Calculated properties

GeF2(OH)3⁻ (aq), trigonal bipyramidal, singlet
functional: B3LYP-D4/C-PCM with no outer waters
shortest bond length from Ge to F: 1.838 Å
longest bond length from Ge to F: 1.884 Å
bond length from Ge to hydroxide: 1.803 Å